crystal; system; theory; remark; bond length O-Hf [Å]; bond length O-Si (to the adsorbate) [Å]
F-terminated amorphous HfO₂ (6.7 F nm⁻²); "surface O atom (bonded to 2 Hf, and to Si of the adsorbate; 2.8 Å below the adsorbate-free surface's top heavy atom) beside intact adsorbed SiF4, adsorbate coverage of 0.84 per nm²"; r²SCAN+rVV10; "one small patch, and a learned potential made the glass; the surface is metastable, as it has a lower form; a bond of the surface opens"; 2.38; 1.64